Computed values

pristine Cu(111), surface Cu atom (bonded to 9 Cu, and to 2 F of the adsorbate; 0.1 Å above the adsorbate-free surface's top heavy atom) beside reacted F2 (split into 2 × F (on Cu)), adsorbed at a surface density of 1.14 × 10¹⁴ per cm² / r²SCAN ΔSCF on r²SCAN+rVV10 geometries (remark: its lab check passed, but had no case like this; other products may be lower) / Cu 2p3/2 core-level binding energy relative to E_F (calibrated against one experimental peak) 932.17 eV / Cu 2p3/2 BE shift from the substrate signal -0.63 eV / initial-state component of the Cu 2p3/2 binding energy shift with respect to the substrate line -0.77 eV / relaxation contribution to the Cu 2p3/2 chemical shift with respect to the substrate peak 0.14 eV